LaPdGeN in P4/nmm, no. 129, substitutional carbon on the nitrogen site, 1 in 8 | r2SCAN+rVV10 | substitution energy 2.20 eV